Calculated properties

According to PBE0-D3(BJ) on r²SCAN+rVV10 geometries, the reaction Si-O + NH3 → Si-NH2 + H-O of one molecule with one Si-O bond in a-Si2N2O (for one representative 1.64 Å Si–O bond, attacked Si coordinated by 1 O and 3 N, leaving O by 2 Si, Si–O–Si angle 114°) (remark: the same calculation in r2SCAN+rVV10 missed its lab check on reaction energies; a learned potential made the glass; other bonds change too; the attacked bond doesn't fully break) has an energy change on reaction, starting from the free gas and the gas-free glass (negative when favoured) of 1.28 eV.
At the RPBE//rev-vdW-DF2 level, the reaction CH2CHCHCH* → CHCHCHCH* + H* on Al-terminated θ-CuAl2(001) (remark: not checked against measurements) shows a reaction energy relative to isolated adsorbed species, without coadsorbate interactions of 0.64 eV.